{"compound": "GaAs₃O₉", "space_group": "C2/c, no. 15", "method": "r²SCAN+U", "total magnetic moment per atom [Bohr magnetons per atom]": 0.00}
{"compound": "potassium beryllium oxide (K₄Be₃O₅)", "space_group": "C2/c, no. 15", "method": "r2SCAN", "ΔH_f [eV per atom]": -2.20}
{"compound": "potassium bismuth oxide (KBiO₃)", "space_group": "R3̄, no. 148", "method": "HSE06", "ΔH_f [eV per atom]": -1.11}
{"compound": "RbBiS2", "space_group": "R-3m", "system": "(10-14) surface", "method": "r²SCAN+rVV10", "surface energy [J m⁻²]": 0.32}
{"compound": "chromium selenide (Cr₈Se₁₃)", "space_group": "P3, no. 143", "method": "r2SCAN", "total magnetic moment per atom [Bohr magnetons per atom]": 0.49}
{"compound": "beta-NiC₂O₄", "method": "r²SCAN+U", "shear modulus G [GPa]": 48, "elastic modulus (E) [GPa]": 116}
{"compound": "PtP₄F₁₂", "space_group": "I4̄3m, no. 217", "method": "HSE06+D3", "computed smallest direct band-gap energy E_g,dir [eV]": 6.43, "computed band gap with SOC [eV]": 6.35, "density [g/cm^3]": 3.29, "signed distance to the hull of all other phases (positive above) [meV per atom]": 46}
{"compound": "lithium niobium oxide (LiNb₆O₁₂)", "space_group": "C2/c, no. 15", "method": "r²SCANh", "remark": "the magnetic order is undecided", "maximum local magnetic moment [μ_B]": 0.16, "μ_0M_s [T]": 0.00, "energy advantage of parallel spin alignment over the best alternative arrangement [meV per magnetic atom]": -14}